First-principles data

formula; space group; case; method; remark; result
gas-phase reaction SiH3(NSi2H6) + H2O → SiH3(OH) + disilazane; -; NSi2H6: disilylamido; CCSD(T)//PBE0-D3(BJ); not checked against measurements; ΔrH(298 K) -22.2 kJ mol⁻¹
gas-phase dissociative electron attachment e⁻ + InMe(NHtBu) → In(NHtBu)⁻ + CH3; -; -; r2SCAN-D4//ωB97X-D3(BJ); not checked against measurements; 0 K thermochemical threshold energy 0.50 eV
the reaction Ta((CH3)3CN)(N(CH3)2)3* → Ta((CH3)3CN)(CH3NCH2)(N(CH3)2)2* + H* on Al-terminated Al3Ta(110) precovered with 15.1 H per nm²; -; 1.86 nm² cell; rev-vdW-DF2; this method missed its lab check on clean surfaces' barriers; "transition-state energy relative to the adsorbed reactant 1.73 eV; transition-state level on the energy profile, with the gas-phase reactant as zero 0.65 eV"
Si; -; (Sb_Si + Zn_Si) complex, charge 0, spin 1/2, about Cs symmetry, nucleus: Si with 4 Si at 2.36 to 2.37 Å, 3.81 Å from the atom with the most spin, mean of 2 alike; HSE; "probably depends on the cell's size; the isotropic part lacks core polarization"; "smallest-magnitude principal value of the ²⁹Si hyperfine tensor -6.08 MHz; intermediate-magnitude principal value of the ²⁹Si hyperfine tensor -6.63 MHz; largest-magnitude principal value of the ²⁹Si hyperfine tensor -19.6 MHz"
BaGa4 intermetallic; I4/mmm; at the r2SCAN equilibrium geometry; r²SCAN; -; "ballistic-limit conductance per cross-sectional area, current crossing the (001) plane 0.258 ×10¹⁵ S/m²; ballistic-limit conductance per cross-sectional area, current crossing the (100) plane 0.428 ×10¹⁵ S/m²; ballistic-limit conductance per cross-sectional area, current crossing the (110) plane 0.378 ×10¹⁵ S/m²; ballistic-limit conductance per cross-sectional area, current crossing the (101) plane 0.411 ×10¹⁵ S/m²; ballistic-limit conductance per cross-sectional area, current crossing the (111) plane 0.373 ×10¹⁵ S/m²"
F-terminated amorphous Al2O3 (7.2 F nm⁻²); -; "surface Al atom (bonded to F and 2 O, and to Cl of the adsorbate; 1.0 Å below the adsorbate-free surface's top heavy atom) beside intact adsorbed TaCl5, adsorption density 0.90 nm⁻²"; r2SCAN+rVV10; "one small patch, and a learned potential made the glass; the surface is metastable, as it has a lower form; a bond of the surface opens"; "interatomic distance between bonded Al and F atoms 1.64 angstrom; shortest Al–O bond length 1.74 angstrom; longest Al–O bond length 1.80 angstrom; aluminum–chlorine bond distance to the adsorbate 2.19 angstrom"
MgCu2-type SrAl2; -; at the r2SCAN equilibrium geometry; r2SCAN + Boltzmann transport with a constant mean free path; not checked against measurements; "orbital magnetoresistance with the field perpendicular to the current (three-axis average, field × mean free path = 100 T nm) 1.3 %; orbital magnetoresistance with the field perpendicular to the current (three-axis average, field × mean free path = 1000 T nm) 43 %; longitudinal orbital MR (three-axis average, field × mean free path = 100 T nm) 0.47 %; longitudinal orbital MR (three-axis average, field × mean free path = 1000 T nm) 9.4 %"
pristine Ru(0001); -; "reaction Ru(cymene)(chd) → C16H21Ru* + H* (by C-H scission; Ru(cymene)(chd) = (1,3-cyclohexadiene)(p-cymene)ruthenium), 1.01 nm² surface unit cell, gas-phase pressure of 10 Pa"; transition-state theory on optB88-vdW//r2SCAN+rVV10; "r2SCAN+rVV10 missed its lab check on sticking probabilities; a higher saddle may lie on the way; crowded by its periodic images; the adsorbed molecule has a nearly broken bond; with estimated vibrations"; "Arrhenius parameter Ea for the rate constant from the adsorbed state at 250 °C 0.86 eV; log10 of the forward rate constant from the adsorbed state (s⁻¹) at 250 °C 4.4"
a-Ga2O3; -; Ga atom (bonded to 5 O at 1.85 to 2.02 Å) (the 3rd highest in coupling of 3 such), quenched sample no. 2, free of defects; LAK on r2SCAN geometries; "such values missed their lab check; a learned potential made the glass"; nuclear quadrupole coupling constant C_Q of ⁷¹Ga -15.5 MHz
pristine W(110); -; "H2O adsorbed on a full inhibitor layer of ethanol (bound by EtOH → C2H5O* + ½ H2; 6.7 per nm²), 1.48 nm² surface unit cell, gas-phase pressure of 10 Pa"; transition-state theory on optB88-vdW//r2SCAN+rVV10; "r2SCAN+rVV10 missed its lab check on layers' densities and losses; includes a rearrangement of the surface"; log₁₀ of the equilibrium fractional surface coverage of the undissociated molecule at 250 °C, reactions excluded -9.2
gas-phase dissociation WCp2H2⁻ → WCp2H + H⁻; -; -; ωB97M-V//ωB97X-D3(BJ); "not checked against measurements; the ion is at best metastable"; reaction energy for dissociation at 0 K 1.54 eV
a-InGaZnO4 (low density, 5.53 g/cc); -; "Zn atom (bonded to 3 O; 3.27 Å from the defect) at an O vacancy (charge 0; the missing O was bonded to 1 Ga and 3 Zn; nearest metals Zn at 1.7 Å, Ga at 1.8 Å, Zn at 2.2 Å, Zn at 3.3 Å and Zn at 3.5 Å)"; r²SCAN; "not checked against measurements; a learned potential made the glass; with the core hole its sign may differ"; "initial-state Zn 1s core-level shift (CLS) from the mean Zn binding energy in the defect-free film 0.87 eV; defect-induced initial-state shift in the Zn 1s binding energy of the same atom -0.24 eV"